First-principles data

| formula | system | theory | remark | solute segregation energy to the lowest-energy site from a substitutional site in bulk Ru (negative if bound) [eV] |
|---|---|---|---|---|
| Zn at the (11-22)[1-100] symmetric tilt grain boundary in hcp Ru | one solute atom per 0.95 nm² | RPBE | the same calculation in r2SCAN missed its lab check | -0.35 |